First-principles data

Compound, Space group, Functional, Volume [Å³ per atom]
NiAs-type magnesium selenide, P6₃/mmc, MACE-MPA-0+D3(BJ) (machine-learned potential), 20.1